Within rev-vdW-DF2, CdSnIBr3 in Cm is found to have an energy of mixing ΔE<sub>mix</sub> (reference states: CdSnBr<sub>4</sub> and CdSnI<sub>4</sub>, both in space group C2/m) of 3.054 meV atom⁻¹ and a harmonic average of the effective mass of holes over crystal directions of 1.115 mₑ.